Simulation summary

crystal  space group  case  functional  remark  result
c-BN  -  Ni atom occupying a B lattice site (Ni$_{B}$), charge-state-specific ground-state geometry  HSE06  it may have changed its form; not checked against measurements  change in formation energy at +1% strain under uniaxial stress along [110] in the most favourable orientation (charge -1, Fermi level at the valence band top) -293 meV
C  Fd-3m  Sb on C's site, in its lowest form at each charge  HSE06  it may have changed its form  change in formation energy at +1% strain under uniaxial stress along [110] in the most favourable orientation (charge 0) -622 meV
3C-SiC  F$\bar{4}$3m  Cu atom occupying a Si lattice site (Cu$_{Si}$), charge-state-specific ground-state geometry  HSE06  the spin is unsure; it may have changed its form; not checked against measurements  change in formation energy at +1% strain under uniaxial stress along [110] in the most favourable orientation (charge -1, Fermi level at the valence band top) -139 meV